{"formula": "bare RuAl(110)", "case": "surface Ru atom (bonded to 6 Al and 4 Ru, and to C and S of the adsorbate; level with the adsorbate-free surface's top heavy atom) beside intact adsorbed COS, coverage 1.00 per nm²", "xc": "RPBE ΔSCF on r²SCAN+rVV10 geometries", "remark": "its lab check passed, but had no case like this; at best metastable, as a reacted form is lower", "core-level Ru 3d5/2 binding-energy shift (relative to the substrate's own line) [eV]": 0.26}